Formula  Case  Method  Remark  Result
vacant O site near the boundary between non-crystalline Al2O3 and non-crystalline InGaZn4O7  3.0 Å from interface 1 in a-Al2O3, coordinated by 3 Al  r²SCAN  one site in one model; one charge is only metastable; includes a wider rearrangement of the stack; not converged with the cell's size; the same calculation in HSE06 missed its lab check  (+1/0) charge transition level above the VBM of amorphous InGaZn4O7 1.77 eV
an O vacancy near the interface of amorphous HfO2 on amorphous InGaZn4O7  0.6 Å into the amorphous InGaZn4O7 from interface 1  TASK  one site in one model; the glass itself may hold the carrier; a nearby site is lower; a lower state of another sort isn't counted; includes a wider rearrangement of the stack; a lower structure may be missing; the same calculation in HSE06 missed its lab check  (+2/0) charge transition level above the VBM of amorphous InGaZn4O7 2.00 eV